Calculated properties

CdTiTeO₆ [P312]; PBEsol; G_H: 47.01 GPa; E_VRH: 125.1 GPa; elastic tensor component C11: 255.2 GPa; elastic tensor component C12: 137.7 GPa; elastic tensor component C13: 70.53 GPa